Calculated properties

At the PW91 level, ZrTa2WC4 in Cmmm (+3% biaxial strain in the (010) plane) shows an electronic DOS in a window of about ±0.2 eV centered on the Fermi energy of 0.337 states/eV per atom. At the DFT-PBEsol level, PtCuOSe in R3m (-1.5% biaxial strain in the (10-10) plane) shows an electronic DOS in a window of about ±0.2 eV centered on the Fermi energy of 0.606 states/eV per atom, an E_strain of 2.869 meV atom⁻¹ and a half-trace of the in-plane stress tensor (compression negative) of -2.228 GPa. According to DFT-PBEsol, AgIn3O2 in R-3m has an electronic DOS in a window of about ±0.2 eV centered on the Fermi energy of 0.422 states/eV per atom. At the DFT-PBE level, CsCl-type LiPd shows an electronic DOS in a window of about ±0.2 eV centered on the Fermi energy of 0.361 states/eV per atom and a ⟨v_F⟩ of 7.157 10⁵ m/s. At the DFT-PBEsol level, Ni2Au2In3Sn3 in P3m1 (-0.8% biaxial strain in the (10-10) plane) shows an electronic DOS in a window of about ±0.2 eV centered on the Fermi energy of 0.327 states/eV per atom, an E_strain of 1.293 meV atom⁻¹ and a half-trace of the in-plane stress tensor (compression negative) of -1.084 GPa. At the DFT-PBE level, Co2AuBi in P21 (P = 4 GPa) shows an electronic DOS in a window of about ±0.2 eV centered on the Fermi energy of 1.125 states/eV per atom, a degree of spin polarisation around E_F of -54.15 % and a maximum local spin moment of 1.603 Bohr magnetons. At the DFT-PBEsol level, Ag4CuNiSn2 in Pm ((010) plane strained biaxially by -3.6%) shows an electronic DOS in a window of about ±0.2 eV centered on the Fermi energy of 0.384 states/eV per atom, an E_strain of 23.03 meV atom⁻¹ and a half-trace of the in-plane stress tensor (compression negative) of -6.468 GPa. At the DFT-PBE level, RuIr in Pm-3m (remark: doubtful) shows an electronic DOS in a window of about ±0.2 eV centered on the Fermi energy of 1.506 states/eV per atom, a ⟨v_F⟩ of 4.184 10⁵ m/s, a degree of spin polarisation around E_F of -9.73 % and a maximum local spin moment of 0.915 Bohr magnetons. According to DFT-PBEsol, Pb2BiTaO6 in P4/mmm has an electronic DOS in a window of about ±0.2 eV centered on the Fermi energy of 0.196 states/eV per atom. According to optB86b-vdW, CoCu2 in Fm-3m (remark: doubtful: the average over energy may be far from the value at the Fermi level itself, and can even change the other way) has an electronic DOS in a window of about ±0.2 eV centered on the Fermi energy of 1.812 states/eV per atom. At the GFN1-xTB (tight binding) level, GeSi6C in Pm shows an electronic DOS in a window of about ±0.2 eV centered on the Fermi energy of 0.077 states/eV per atom. According to DFT-PBE, ZrMoS5 in Pm (P = 4 GPa) (remark: doubtful) has an electronic DOS in a window of about ±0.2 eV centered on the Fermi energy of 0.155 states/eV per atom.